DFT results

[r²SCAN] C1 Hf2 N4 in P3̄m1, trigonal: mean linear expansion coefficient α at 1000 K = 8.5 10⁻⁶/K, mean linear expansion coefficient α at 1300 K = 8.6 10⁻⁶/K
[r²SCAN] MoB in I41/amd: mean linear expansion coefficient α at 1000 K = 7.2 10⁻⁶/K, mean linear expansion coefficient α at 1300 K = 7.4 10⁻⁶/K
[r²SCAN] dolomite-type SrSn(BO₃)₂: mean linear expansion coefficient α at 100 K = 1.6 10⁻⁶/K, mean linear expansion coefficient α at 200 K = 3.4 10⁻⁶/K, mean linear expansion coefficient α at 300 K = 4.5 10⁻⁶/K, mean linear expansion coefficient α at 400 K = 5.1 10⁻⁶/K, mean linear expansion coefficient α at 500 K = 5.5 10⁻⁶/K, mean linear expansion coefficient α at 700 K = 5.9 10⁻⁶/K
[r²SCAN] ordered In₀.₅Al₀.₅P in P4̄m2, tetragonal: mean linear expansion coefficient α at 100 K = 0.6 10⁻⁶/K, mean linear expansion coefficient α at 200 K = 3.1 10⁻⁶/K, mean linear expansion coefficient α at 300 K = 4.3 10⁻⁶/K, mean linear expansion coefficient α at 400 K = 4.8 10⁻⁶/K, mean linear expansion coefficient α at 500 K = 5.0 10⁻⁶/K, mean linear expansion coefficient α at 700 K = 5.3 10⁻⁶/K